Computed values

| Compound | System | Method | Remark | Si 2p3/2 core-level binding energy (CLBE, from the surface's pre-adsorption vacuum level, aligned to one measured peak) [eV] | ΔE_B(Si 2p3/2) relative to the substrate line [eV] |
|---|---|---|---|---|---|
| Si(100)-(2×1), with one H on each dimer atom | surface Si atom (bonded to H and 2 Si, and to F of the adsorbate; 0.1 Å above the adsorbate-free surface's top heavy atom) beside adsorbed atomic F, coverage 0.85 per nm² | PBEsol ΔSCF on r²SCAN+rVV10 geometries | its lab check passed, but had no case like this; a bond of the surface opens | 105.17 | 1.18 |